| compound | space group | system | method | remark | result |
|---|---|---|---|---|---|
| Pd2Si | P-62m | - | r²SCAN | - | mean Bader charge of Pd -0.39 e; mean Bader charge of Si 0.77 e |
| the reaction CH2C* → CH2* + C* on Ni-terminated δ-Ni2Si(100) (axes b < a < c) | - | - | optB88-vdW//rev-vdW-DF2 | the same calculation in rev-vdW-DF2 missed its lab check | activation barrier from the adsorbed reactant 1.67 eV |
| the reaction 4 IrAl(s) + IrH(PF3)4(g) → 4 AlF3(s) + 2 Ir2P(s) + IrP2(s) + 1/2 H2(g) | - | - | RPBE//rev-vdW-DF2 | this method missed its lab check, putting depositions too far uphill | electronic reaction energy -12.23 eV; reaction free energy with each gas at 1 bar (200 °C) -10.84 eV; reaction free energy with each gas at 1 bar (300 °C) -10.55 eV; reaction free energy with each gas at 1 bar (400 °C) -10.26 eV |
| bare TiN(100) slab | - | tricarbonyl(2,3-dimethylbutadiene)ruthenium adsorbed on a full inhibitor layer of pyridine (bound by pyridine → C5H4N* + ½ H2; 4.5 per nm²), less one molecule per cell,, 1.78 nm² supercell | r2SCAN+rVV10 | not checked against measurements; its electronic state is in doubt | molecular adsorption energy (negative if bound) -0.50 eV |
| gaseous Sr(C5Me5)2 | - | name: bis(pentamethylcyclopentadienyl)strontium | ωB97M-V//ωB97X-D3(BJ) | more diffuse functions might bind the anion more | change in the anion's energy on relaxing from the neutral's geometry -0.13 eV |
| amorphous InGaZnO4 cooled from the melt at 270 K/ps | - | O atom (bonded to 3 Ga at 1.86 to 1.93 Å), quenched, defect-free, sample ID 5 | HSE06 on r2SCAN geometries | such values missed their lab check; a learned potential made the glass | quadrupole coupling C_Q of ¹⁷O 6.53 MHz |
| Sb adatom on a free-standing 1T-TiS2 monolayer containing a single top-layer S vacancy | - | landing site when arriving from above, periodic 47-atom sheet | r2SCAN+rVV10 | - | work function (on the atom's side) 5.40 eV |
| Si4O5N2 on Si(001) | - | Si atom (bonded to 1 H at 1.47 Å and 3 Si at 2.33 to 2.34 Å; 1.0 Å into the Si from the interface) in a stack | HSE | one small model of the interface | intrinsic-atomic-orbital (IAO) charge of Si (ground state) 0.04 e |
| gaseous Ge(GeH3)Cl3 | - | name: trichloro(germyl)germane | PBE0-D3(BJ)//ωB97X-D3(BJ) | not checked against measurements | adiabatic ionization energy 9.68 eV; vertical electron affinity 0.37 eV; adiabatic electron affinity 1.51 eV; anion vertical detachment energy 3.26 eV |
| amorphous InGaZnO_x (In/Ga/Zn molar ratio 2/2/1) | - | In atom (bonded to 6 O; 3.43 Å from the defect) at interstitial H (charge +1; as a hydroxyl; nearest metals In at 2.6 Å, Ga at 2.6 Å, In at 2.7 Å, Ga at 2.7 Å and Ga at 3.0 Å) | LAK on r2SCAN geometries | such values missed their lab check, which had only other elements; a learned potential made the glass | quadrupole coupling C_Q of ¹¹⁵In -139 MHz |
| the reaction C2H2* → 2 CH* on Ir(111) precovered with 23.3 B per nm² | - | 1.03 nm² cell | r2SCAN+rVV10//rev-vdW-DF2 | the same calculation in rev-vdW-DF2 missed its lab check on clean surfaces' barriers; the surface itself rearranges; the layer rearranges into a higher form than its reference, and a lower one may exist; the saddle has no imaginary mode on a rigid slab; the search may have missed a lower arrangement of the layer | activation barrier from the adsorbed reactant 1.58 eV |
| a-HfO2/a-SiO2 capacitor with TiN(001) top and bottom electrodes and an extra 1.7 O atoms per nm² | - | Si atom (bonded to 4 O at 1.61 to 1.63 Å; 3.5 Å into the amorphous SiO2 from the electrode's outer plane) in a stack | PBEsol ΔSCF on r2SCAN geometries | atoms' shifts narrowly missed their lab check; one small model of the interface; the shift's zero is unsure by a few tenths of an eV; the frozen core made Si's shifts 12% too large in test molecules | core-level Si 2p binding-energy shift (relative to the mean line 3 to 5.5 Å from the metal in the amorphous SiO2) -0.48 eV; initial-state part of the Si 2p shift (relative to the mean line 3 to 5.5 Å from the metal in the amorphous SiO2) -0.37 eV; final-state (screening) part of the Si 2p shift (relative to the mean line 3 to 5.5 Å from the metal in the amorphous SiO2) -0.11 eV |
| aqueous binding of H2P2O7²⁻ to [Zn(H2O)6]²⁺ yielding [Zn(H2P2O7)(H2O)4] + 2 H2O | - | ligand, in any protonation state: pyrophosphate | ωB97M-V/SMD//B3LYP-D4 with 12 explicit outer waters | this method missed its lab check; the method's mean absolute error on like measurements is 1.8 log units | log10 of the binding constant at 25 °C 5.2; standard Gibbs energy of reaction at 25 °C -29.6 kJ/mol |
| LiHg3 | P63/mmc | relaxed using the r2SCAN functional | PBEsol + Boltzmann transport with a constant mean free path | not checked against measurements | transverse orbital magnetoresistance Δρ/ρ (averaged over three axes, with field times mean free path at 100 T nm) 2.7 %; transverse orbital magnetoresistance Δρ/ρ (averaged over three axes, with field times mean free path at 1000 T nm) 57 %; longitudinal orbital magnetoresistance Δρ/ρ (averaged over three axes, with field times mean free path at 100 T nm) 1.1 %; longitudinal orbital magnetoresistance Δρ/ρ (averaged over three axes, with field times mean free path at 1000 T nm) 19 % |
| rock-salt MgO | - | Mn_Mg center, lowest-energy structure taken separately for each charge | r²SCAN | the supercell may bias an open shell's anisotropy; not checked against measurements | slope of the formation energy with tensile biaxial strain in the (001) plane (charge +2, Fermi level at the valence band top) -10 meV/%; slope of the formation energy with tensile strain under uniaxial stress along [110] (charge +2, Fermi level at the valence band top) -5 meV/% |
| BN | F-43m | glide on (111) with slip vector 1/2[1-10], on the shuffle plane, slip plane compressed equibiaxially by 2% | PBEsol on r2SCAN geometries | not checked against measurements | unstable stacking fault energy (relaxed only along the normal) 7142 mJ/m² |